Computed values

[MVS] SnGeS4 (space group #82) (remark: doubtful): hole effective mass (harmonic mean over directions) = 1.598 m0
[rVV10] Hf2Sn2Se3S5 (space group Cm) (remark: doubtful): hole effective mass (harmonic mean over directions) = 0.639 m0
[r2SCAN+rVV10] SnGeSeTe (space group Pmn21): hole effective mass (harmonic mean over directions) = 0.340 m0, G_VRH = 16.61 GPa, VRH Young's modulus = 41.23 GPa, VRH Poisson's ratio = 0.241
[DFT (LDA)] magnesite (MgCO3): hole effective mass (harmonic mean over directions) = 2.837 m0
[LDA (VWN)] thallium lead sulfide (Tl2Pb2S3) (space group #12) (remark: doubtful: the gap is so narrow that the bands may be inverted): hole effective mass (harmonic mean over directions) = 0.189 m0
[r2SCAN+D3(BJ)] HgAlSBr (space group #156): hole effective mass (harmonic mean over directions) = 0.618 m0
[DFT (PBEsol)] SrCa3TeS3 (space group #38): hole effective mass (harmonic mean over directions) = 0.404 m0, G_VRH = 33.94 GPa, VRH Young's modulus = 83.70 GPa, max. Γ phonon freq. (computed cell) = 262.4 cm^-1, mixing enthalpy with respect to Cmmm SrCa3S4 and Cmmm SrCa3Te4 = 60.69 meV/atom, VRH Poisson's ratio = 0.233
[mTASK] LiTaPtCd (space group F-43m): hole effective mass (harmonic mean over directions) = 0.309 m0